DFT results

r2SCAN meta-GGA gives CaCu2O2 (I41/amd) (+0.8% uniaxial strain along [110]) a V/N of 13.2 Å³ per atom.